DFT results

Within r2SCAN, BaMgAg2Te2F2 in P4mm, tetragonal is found to have an average electron effective mass of 0.14 m₀.
BaSrV2O7 in C2 was studied in vdW-DF2 (remark: doubtful), where its average electron effective mass equals 3.32 m₀.
Within HSE06+D3(BJ), LuSc3C2Cl4 in Pm, monoclinic (remark: doubtful) is found to have an average electron effective mass of 0.57 m₀.
Within LDA, Sn3Se3S2Te in P1 (remark: doubtful) is found to have an average electron effective mass of 0.31 m₀.